Computed values

Task: estimate the r²SCAN result for the (001) surface of SrNiO3 [Pnma] (5.3 Å film).
Answer: mean nearest-neighbor separation 1.921 Å, film thickness (nucleus to nucleus) 4.747 Å and min. internuclear distance 1.730 Å

Task: estimate the HSE result for a (101̄0)-oriented Ba₃Se₂Po surface [P3̄m1] (16.4 Å thin film).
Answer: mean nearest-neighbor separation 3.199 Å, film thickness (nucleus to nucleus) 14.69 Å and min. internuclear distance 3.031 Å

Q: What does GGA-PBEsol give for a (100)-oriented Y₃Fe₂B₂N₃ surface [I4/mmm] (5.1 Å thin film)?
A: The mean nearest-neighbor separation is 1.901 Å, the film thickness (nucleus to nucleus) is 3.385 Å and the min. internuclear distance is 1.380 Å.

Task: estimate the r²SCAN result for the (001) surface of Ti3TaMo8 [Immm] (9.5 Å film).
Answer: mean nearest-neighbor separation 2.594 Å, film thickness (nucleus to nucleus) 7.948 Å and min. internuclear distance 2.444 Å